{"formula": "gaseous MoF4Cl⁻", "case": "triplet, anion of: chlorotetrafluoromolybdenum", "xc": "ωB97X-D3(BJ)", "Hirshfeld charge on Mo [e]": 0.72, "Hirshfeld q_min(F) [e]": -0.40, "max. Hirshfeld charge on one F atom [e]": -0.29, "Hirshfeld charge on Cl [e]": -0.45, "Mo Hirshfeld spin population": 1.65, "lowest spin population on an individual fluorine atom from Hirshfeld analysis": 0.05}